Formula  Space group  System  Theory  Energy relative to the unstrained cell [meV/atom]  Mean in-plane stress, positive in tension [GPa]
monoclinic HfTiSi2O8  Pm  -2% isotropic strain within the (001) plane  DFT-PBE  9.301  -7.433
CdHgZn2Se4  P3m1  +2% biaxial strain in the (11-20) plane, other dimensions held  MACE-MPA-0 (machine-learned potential)  7.132  2.027